At the DFT (r2SCAN) level, Rh5IrIn6 (space group P2/m) shows a volume-normalized absorption cross section of a small nanosphere in water (400–700 nm) of 19 μm²/μm³ and a volume-normalized absorption cross section of a small nanosphere in water (700–1350 nm) of 6.9 μm²/μm³.